Calculated properties

ordered ScAs0.5Sb0.5 (P4/mmm) by rev-vdW-DF2 → near-Fermi-level density of states (DOS, window half-width ≈ 0.4 eV) 0.173 states/eV per atom